DFT results

Ge3Hf3N8 (P-6) / PET-OMat-S (machine-learned potential) / elastic tensor component C44: 25.90 GPa / ν (Hill average): 0.386 / longitudinal sound speed in the polycrystalline material: 5.224 km s⁻¹ / S-wave velocity of the polycrystalline material: 2.254 km s⁻¹ / θ_D from elastic constants: 307.9 K
In3N2As (Imm2), -2% biaxial strain in the (001) plane / PBE / density of states N(E) averaged over approximately E_F ± 0.2 eV: 0.111 states/eV per atom
ordered Ga0.5Al0.5Sb (P-4m2, no. 115), (001) biaxial strain, ε = -1% / HSE06@PBE / theoretical band gap E_g: 0.89 eV
Ge4Si (Imma), -2% biaxial strain in the (010) plane / PBEsol / mean atomic volume: 21.5 Å³/atom
WCoCu (P3112, no. 151) / LDA / mean atomic volume: 12.0 Å³/atom
LaMnFeGe2 (I-4m2, no. 119), +4.5% axial strain in the [110] direction / PBE (remark: doubtful) / strain averaged over the two transverse directions: -0.799 %
AgAl5Se8 (F-43m, no. 216), ε_biax = -4.5% in the (001) plane, all other strains zero / PBE / theoretical direct gap E_g,dir: 0.763 eV
ZrMo2O8 (C2/c) / HSE06@PBE / theoretical direct gap E_g,dir: 4.724 eV